First-principles data

* the gas-phase protolysis NbCl5 + CH3CH2OH → Nb(CH3CH2O)Cl4 + HCl: r²SCAN-D4//ωB97X-D3(BJ) (remark: the same calculation in ωB97M-V missed its lab check on activation energies) enthalpy barrier at 298 K with respect to the free reactants on the singlet potential energy surface -20.4 kJ mol⁻¹
* scandium-doped tetragonal ZrO₂ (space group P42/nmc) with Sc on 12.5% of its cation sites and compensating vacancies on 3.12% of its O sites, Zr₂₈Sc₄O₆₂ SQS supercell, one configuration, matched to the polar phase's (001) plane at +2% biaxial strain, own lowest-energy orientation: r²SCAN+rVV10 (remark: not checked against measurements; the tetragonal cell is distorted, and is tetragonal only on average) min(apc, bpc, cpc) 5.123 Å, intermediate axis length of the pseudocubic unit cell 5.165 Å, longest pseudocubic axis 5.336 Å
* clean AlSb(110), reaction As2(g) → As2* (adsorption of a growth species), 1.61 nm² cell: RPBE//r²SCAN+rVV10 (remark: not checked against measurements) energy of adsorption (negative when energetically favourable) -0.70 eV
* zircon-type HfSiO₄, vacancy–Si defect pair (V_Hf–Si_Hf), charge -1, spin 1/2, about C1 symmetry, nucleus: Hf with 8 O at 2.10 to 2.26 Å, 4.55 Å from the atom with the most spin: HSE06 (remark: the isotropic part lacks core polarization) A_iso(¹⁷⁷Hf) -1.33 MHz, dipolar ¹⁷⁷Hf hyperfine coupling constant T (A∥ = a_iso + 2T) -0.05 MHz
* crystalline BAs (F-43m) containing 3.12 C_B impurities per hundred B sites (1.1×10²¹ cm⁻³), periodic dopants in the neutral charge state, lattice vectors of the r2SCAN-relaxed undoped host, spin-orbit effects omitted: r2SCAN (remark: the same calculation in HSE06 missed its lab check) optical effective mass of the undoped host in the rigid-band approximation at the same electron concentration 0.373 m0, bare plasma frequency ωp of the pristine host under rigid-band n-type doping to the same carrier density 2.06 eV
* aqueous [Ru(NO3)2(H2O)4], octahedral, singlet, ligand bound by 2 O; ligand, in any protonation state: nitrate: B3LYP-D4/C-PCM with 12 explicit outer waters ⟨r(Ru–O_lig)⟩ 2.074 Å, average Ru–Ow bond distance 2.136 Å, number of hydrogen bonds donated to outer-sphere water molecules 6, number of H-bonds accepted from outer-shell waters 7
* MoSi₂, (3 3 2̄)-oriented surface, unreconstructed (110)-vicinal surface, C11b structure, 2nd lowest-energy PBEsol step termination at mid-range chemical potentials, 5-fold coordinated Si as least coordinated atom, stoichiometric: r²SCAN+rVV10 on rescaled PBEsol geometries (remark: not checked against measurements) workfunction 4.39 eV
* monoclinic BiSbTe₃ (No. 10), substitutional Si impurity at the Bi site (Si_Bi), alloy with an ordered atomic arrangement: HSE06 (remark: an unsure finite-size correction; spin-orbit coupling matters here, and is left out; this method missed its lab check) (+1/−1) defect level above the top of the valence band 0.15 eV, (+1/−1) defect level below the bottom of the conduction band 0.48 eV
* amorphous InGaZnO4 with 6.9 OH per nm², band of the Al-O stretch of O bonded to Al, Ga and In (mixed with the In-O stretch of O bonded to Al, Ga and In; the lower in wavenumber of 2 such; one mode per cell) at the reacting site after the step O-H* + O-AlMe2* → (O)2AlMe* + CH4 (earlier: AlMe3 monomer binds at O-H and loses Me as CH4), 1.2 nm² cell: r²SCAN+rVV10 (remark: one small patch, and a learned potential made the glass; the product may have lower forms) ⟨d⟩ of the stretching bonds 1.828 Å
* bare C54-TiSi2(001), surface Ti atom (bonded to H and 8 Si, and to C and Zn of the adsorbate; 0.1 Å above the adsorbate-free surface's top heavy atom; one of 2 alike) beside intact adsorbed ZnMe2, coverage 0.64 per nm²: RPBE ΔSCF on r²SCAN+rVV10 geometries (remark: its lab check passed, but had no case like this; the thin slab distorts; the surface is metastable, as it has a lower form) Ti 2p3/2 CLS relative to the substrate component 0.67 eV
* splitting of surface-bound CH₃CH(CH₃)OH into surface-bound CH₃CH(CH₂)OH and one H adatom on Ru(0001) with C6H5C2H5 preadsorbed at an areal density of 1.3 nm⁻², 1.59 nm² cell, PhEt: ethylbenzene: harmonic transition-state theory on optB88-vdW//rev-vdW-DF2 (remark: the same calculation in rev-vdW-DF2 missed its lab check on clean surfaces' barriers; any barrier to entering the layer is left out; may be too fast, as any rise to the separated fragments isn't counted) common logarithm of the reaction probability per surface collision from the gas phase at 300 °C, layer blocking not included -3.0
* SiH3Cl adsorbed on Si-terminated NbSi2(10-12) precovered with 7.8 CH3O per nm², 1.53 nm² cell: RPBE//rev-vdW-DF2 (remark: the same calculation in rev-vdW-DF2 missed its lab check on clean surfaces; the surface itself rearranges; an adsorbed state may be short-lived; it may split as it lands; it binds differently on the clean surface) change in adsorption energy relative to the clean surface (positive = weaker binding) 0.33 eV
* transition state of the gas-phase ligand exchange Cu(P(CH3)3)Cp + Al(CH3)3 → Cu(P(CH3)3)(CH3) + Al(CH3)2Cp, singlet channel, step 1 out of 2: ωB97X-D3(BJ) absolute value of the imaginary frequency 55 cm^-1, sum of Hirshfeld charges on the atoms of the first reactant 0.32 e
* supported Zn_3 cluster on hydroxylated α-Al₂O₃(0001) at a bridging-OH density of 15.3 nm⁻², lowest-energy geometry found, no chemical reaction with the support: r²SCAN+rVV10 (remark: this method missed its lab check; the flat form isn't level) Eb = [n E_adatom/slab − E_cluster/slab − (n − 1) E_slab]/n 0.16 eV, energy to remove one atom from the cluster as an isolated adatom 0.46 eV, formation energy per atom with respect to bulk metal 1.26 eV, cluster binding energy per atom with respect to atoms in vacuum (> 0 if bound) 0.43 eV
* amorphous In-Zn mixed oxide with a molar In-to-Zn ratio of 1:3, O atom (neighbours Zn at 2.01 Å (which has 4 O), Zn at 2.04 Å (3 O), Zn at 2.05 Å (4 O), Zn at 2.10 Å (4 O), Zn at 2.44 Å (5 O); 3.21 Å from the defect) at an O vacancy with one H 2.2 Å away (charge -1; as H on metal; the missing O was bonded to 1 In and 3 Zn; the metals nearest to the vacant site are Zn at 1.6 Å, In at 1.9 Å, Zn at 2.1 Å, Zn at 2.2 Å and Zn at 3.2 Å): LAK ΔSCF on r²SCAN geometries (remark: not checked against measurements; a learned potential made the glass; the structure isn't a minimum in HSE06; it may ionize in a larger cell; metals trap two of the electrons, and in HSE06 such forms are almost never as stable as charge +1; without the cell's charged background, about 0.2 eV higher per unit of positive charge) O 1s BE shift vs. mean O BE of the defect-free film -0.52 eV
* the aqueous cleavage of the Ti-O bond of TiF3-OSi(OH)3 (a cluster model of a silicate of Ti) by water, 3 further explicit waters, in pure water, hydrolysis: ωB97M-V/SMD//B3LYP-D4 (remark: this method missed its lab check; no saddle was found, so a constrained structure stands in for it; includes the metal's uptake of water; the metal may hold too few waters; forms with a further bridge, which can be much lower, were left out) electronic energy change from isolated reactants to the transition state for titanium–oxygen bond cleavage -60.5 kJ mol⁻¹
* amorphous W50Si20N30: r2SCAN (remark: not checked against measurements; a learned potential made the glass) density 13.04 g/cm³, rough bulk modulus 250 GPa
* hexagonal AlV₂C (No. 194), vacancy-assisted Sb migration, substitutional on the Al site, paired with V_Al: r2SCAN (remark: not checked against measurements; activation energies built on it missed their lab check) Em in the (001) plane 0.91 eV, highest saddle-point energy for solute jumps, relative to the most stable solute–vacancy pair 0.58 eV
* antipolar o-HfO₂ (211) film (Pbca, freestanding, 5 cation layers thick), ε∥ = +1.5% (biaxial), both faces clean, (hkl) in the 10.0 × 5.2 × 5.0 Å setting: r²SCAN+rVV10 (remark: not checked against measurements; it may have no barrier to the lower form; only metastable) surface energy γ (mean of both faces, relative to the equally strained crystal) 1.70 J/m², excess energy over the strain-free bulk monoclinic polymorph (P21/c) 533.4 meV per cation, ΔE above the lowest-energy configuration found for the same film 14 meV per cation, vacuum-level difference ΔE_vac between the two sides (absolute value) 0.00 eV
* HfN (Fm-3m), He migration by the interstitial mechanism: r2SCAN (remark: not checked against measurements) 3D migration energy barrier Em without zero-point correction 1.10 eV, activation barrier for 3D migration including zero-point vibrational energy 1.08 eV
* β-Si3N4(0001) with 6.0 NH2 and 6.0 NH per nm², band of the symmetric N-H stretch of weakly hydrogen-bonded NH2 bonded to Hf and Si (2 modes per cell) at the reacting site after the step N-HfCl3* + N2H4 → N-HfCl2(NHNH2)* + HCl (earlier: HfCl4 binds at N-H and loses Cl as HCl), 1.5 nm² cell: rev-vdW-DF2 (remark: such values missed their lab check in r2SCAN+rVV10; the product may have lower forms) intensity-weighted mean harmonic frequency 3326 cm^-1
* In-Ga-Zn oxide (amorphous, 2:1:2 metal atomic ratio), O atom (neighbours Ga at 1.86 Å (which has 5 O), Zn at 1.89 Å (5 O), Zn at 1.90 Å (4 O); 3.94 Å from the defect) at an O vacancy (charge +2; the missing O was bonded to 3 In and 1 Zn; nearest metals Zn at 2.0 Å, In at 2.2 Å, In at 2.6 Å, Zn at 2.8 Å and In at 3.2 Å): r²SCAN ΔSCF (remark: not checked against measurements; a learned potential made the glass; without the cell's charged background, about 0.2 eV higher per unit of positive charge) O 1s BE shift vs. mean O BE of the defect-free film -0.36 eV
* MoN (Pnma), Cl trapped at a vacancy of N: r2SCAN (remark: not checked against measurements; the small cell strains the interstitial, raising its energy) log₁₀ cv for 50% Cl trapping at 100 °C (cv in vacancies per host atom) -56.8, log₁₀ cv for 50% Cl trapping at 400 °C (cv in vacancies per host atom) -31.5, log₁₀ cv for 50% Cl trapping at 800 °C (cv in vacancies per host atom) -19.7
* m-ZrO₂, H–Nb defect pair (Hᵢ–Nb_Zr), charge 0, atom: O with 1 Nb at 1.96 Å and 2 Zr at 2.11 to 2.22 Å, 2.0 Å from the defect: r²SCAN ΔSCF (remark: such values missed their lab check) O 1s core-level shift relative to the same site in the perfect crystal 0.29 eV, O 1s core-level binding energy shift relative to the average over O sites in the perfect crystal 0.07 eV, O 1s BE shift due to initial-state effects, relative to the same lattice site in the pristine bulk 0.46 eV, final-state term of the O 1s CLS (referenced to the equivalent site in the defect-free bulk) -0.17 eV